DFT results

Within DFT (r2SCAN), perovskite NaMgH3 is found to have a calculated minimum direct band gap of 4.14 eV.
ordered Ba2SiTe2.5Se1.5 (No. 1) was studied in r2SCAN+rVV10, where its calculated minimum direct band gap equals 1.77 eV and its calculated band-gap energy (incl. SOC) equals 1.63 eV.
V3P6O20 (No. 20) was studied in hybrid DFT (HSE06), where its calculated minimum direct band gap equals 1.98 eV.
RbCO (No. 139) was studied in hybrid DFT (HSE06), where its calculated minimum direct band gap equals 3.53 eV and its calculated band-gap energy (incl. SOC) equals 3.51 eV.